DFT results

Pt2Au, (0001) film, thickness ≈ 14 Å, indexed as {111} in the underlying cubic cell, Ni substituted for the outermost Pt / LDA (remark: doubtful) / work function: 5.36 eV
WCo3Al2 in P4/mmm, (101) surface, 10.5 Å film / r²SCAN (remark: doubtful) / density of electronic states g(E) within roughly 0.2 eV on either side of the Fermi level: 0.429 states/eV per atom / spin polarization ratio near the Fermi energy: 18.48 % / maximum spin magnetic moment on a single atom: 1.428 μB
orthorhombic Ti6Cu4In5Pb in Amm2 / HSE (remark: doubtful: the cell and its end members may not have kept one structure) / enthalpy of mixing ΔH_mix from the P-62m end members Ti3Cu2In3 and Ti3Cu2Pb3: -11.41 meV atom⁻¹
trigonal Y3IrAg2 in P-3m1, (10-10) face, t_film = 12.8 Å / vdW-DF3-opt2 / density of electronic states g(E) within roughly 0.2 eV on either side of the Fermi level: 0.753 states/eV per atom
tetragonal BaPt4In6 in I-42m, (001) face, t_film = 10.0 Å / GGA-PBEsol / work function: 4.16 eV
rhombohedral In3Ga2P2Sb3 in R3m, (11-20) face, t_film = 8.6 Å / HSE / calculated E_g (direct): 1.510 eV
cubic BaSrAl4 in F-43m, Ca_Sr center, on 1 of 4 sublattice sites / r2SCAN+SOC / substitution energy E_sub: -0.02 eV
orthorhombic perovskite zinc metagermanate, Ag_Ge center, on 1 of 8 sublattice sites / r2SCAN+D3(BJ) (remark: doubtful: it includes the strain energy of another functional's geometry) / substitution energy E_sub: 6.85 eV
trigonal Al5Si in P31m / PBEsol+D3(BJ) / density of electronic states g(E) within roughly 0.4 eV on either side of the Fermi level: 0.432 states/eV per atom
orthorhombic NaCa3Bi2H in Immm / mBEEF (remark: doubtful: it includes the strain energy of another functional's geometry) / formation enthalpy: -0.80 eV atom⁻¹
orthorhombic calcium peroxide (CaO2) in Pna2_1, (100) face, t_film = 14.0 Å / GGA-PBEsol / electron affinity: 1.44 eV
Pb7Se3Te4 in Cm, Cd substituting for Pb (site 2 of 7), 1 in 21 / GGA-PBEsol / unit cell dimension a: 7.681 Å / lattice constant b: 4.441 Å / c-axis lattice parameter: 25.47 Å / mean distance between the dopant and its 6 nearest neighbours: 2.973 Å / ΔV_atom/V_atom: -0.963 %
triclinic NbReS4 in P-1 / r2SCAN+D3(BJ) / density of electronic states g(E) within roughly 0.4 eV on either side of the Fermi level: 0.303 states/eV per atom
triclinic Fe4Sb4Se3S in P1 / MS-PBEl (remark: doubtful) / m_e*: 1.80 m_e
Co8Ga in I4/mmm / PET-OMat-S (machine-learned potential) / formation enthalpy: -0.04 eV atom⁻¹
TiMoSeTe3 in C2/m, sheet, 2 layers / LDA / density of electronic states g(E) within roughly 0.2 eV on either side of the Fermi level: 0.754 states/eV per atom
orthorhombic Cd2GeAs4 in Pnma, Sb_Cd center, on 1 of 8 sublattice sites / HSE (remark: doubtful: it includes the strain energy of another functional's geometry) / substitution energy E_sub: 1.82 eV
rhombohedral Cu2SnCl6 in R3, sheet, 2 monolayers / r2SCAN+D3(BJ) / energy of cleavage: 0.27 J/m^2
monoclinic Zn3GaAlN4 in Cc, Ge_Al center, with 25% germanium / r²SCAN / unit cell dimension a: 14.47 Å / lattice constant b: 6.437 Å / c-axis lattice parameter: 5.634 Å / mean distance between the dopant and its 4 nearest neighbours: 1.888 Å / ΔV_atom/V_atom: 1.024 %
triclinic In5AlN5As in P1, Cd_In center (site 3 of 5), on 1 of 10 sublattice sites / GGA-PBEsol / substitution energy E_sub: 0.76 eV
delta′-Ti2N in I41/amd / LDA / density of electronic states g(E) within roughly 0.4 eV on either side of the Fermi level: 0.465 states/eV per atom
monoclinic Cu4Si2Se5S in Cm / r²SCAN / m_e*: 0.16 m_e
tetragonal VCrPt6 in P4/mmm / GGA-PBEsol (remark: doubtful) / E_MAE (easy axis > 0): 0.238 meV atom⁻¹ / magnetocrystalline anisotropy energy per unit volume (positive values favor an easy axis): 2.647 MJ/m³
V2Fe3Si in P63/mmc, (10-10) surface, 12.0 Å film / vdW-DF2 (remark: doubtful: it includes the strain energy of another functional's geometry) / surface energy per unit area: 2.26 J/m^2